Computed values

According to DFT-LDA, Ga substituting for Al (site 3 of 3) in InAl3PAs3 [Pmm2] (1 in 12) has a ΔE_sub of 0.42 eV. At the DFT (PBEsol) level, substitutional Sb on the Nb site (SbNb) in NbBaO3 [P63/mmc, No. 194] (1/8 substitution) shows a ΔE_sub of 4.18 eV. According to PET-OMat-S (machine-learned potential), substitutional Cd on the Au site (CdAu) (14-fold site) in In2Au4ScLa [R-3m, No. 166] (1/16 substitution) has a ΔE_sub of 0.66 eV. At the HSE06 hybrid DFT level, substitutional Mg on the Zn site (MgZn) in Zn2Ca2Sr [P4/mbm, No. 127] (1/12 substitution) shows a ΔE_sub of 0.42 eV. According to PET-OMAD-S (machine-learned potential), W substituting for Ti in TiVRu [I4mm] (1 in 9) has a ΔE_sub of 0.84 eV. At the HSE06 hybrid DFT level, substitutional P on the Se site (PSe) (site 1 of 8) in TlSbSe2 [P1, No. 1] (1/16 substitution) (remark: doubtful: it includes the strain energy of another functional's geometry) shows a ΔE_sub of 1.83 eV. According to HSE06 hybrid DFT, substitutional Si on the Ge site (SiGe) in Al3PdZr3Ge2 [P31m, No. 157] (1/6 substitution) (remark: doubtful: it includes the strain energy of another functional's geometry) has a ΔE_sub of -0.19 eV. At the DFT (PBEsol) level, Zr substituting for Hf in ScHfP2 [I41/amd] (1 in 8) shows a ΔE_sub of -0.23 eV. At the DFT-LDA level, substitutional C on the Ge site (CGe) in Bi2Ge3O9 [P63/m, No. 176] (1/6 substitution) (remark: doubtful: it includes the strain energy of another functional's geometry) shows a ΔE_sub of 1.76 eV. According to PBEsol+D3(BJ), substitutional As on the O site (AsO) (site 2 of 3) in Sn2BaO3 [Pca21, No. 29] (1/12 substitution) (remark: doubtful: it includes the strain energy of another functional's geometry) has a ΔE_sub of 4.80 eV. According to r²SCAN-L, Sn substituting for Cr in C15 NbCr2 [Fd-3m] (1 in 16) (remark: doubtful: it includes the strain energy of another functional's geometry) has a ΔE_sub of 0.45 eV. According to SevenNet-0 (machine-learned potential), P substituting for As in B3As2Sb [I-4m2] (1 in 10) has a ΔE_sub of -0.39 eV. At the r²SCAN+D3(BJ)-ATM level, substitutional I on the Te site (ITe) (next to 1 Cd, 1 Hg and 2 Mg) in ordered Mg0.5Cd0.25Hg0.25Te [Amm2, No. 38] (1/16 substitution) shows a ΔE_sub of 0.48 eV. At the DFT (PBEsol) level, In substituting for Si in Fe2Si [P-3m1] (1 in 12) shows a ΔE_sub of 3.02 eV. According to HSE06 hybrid DFT, substitutional Sc on the Zr site (ScZr) (next to 3 S and 3 Se) in a sheet of TiZr2S3Se3 (1/6 substitution) (remark: doubtful: it includes the strain energy of another functional's geometry) has a ΔE_sub of 0.60 eV. At the optB86b-vdW level, substitutional Pt on the Bi site (PtBi) in rhombohedral bismuth selenide [R-3m, No. 166] (1/14 substitution) (remark: doubtful: it includes the strain energy of another functional's geometry) shows a ΔE_sub of 1.43 eV.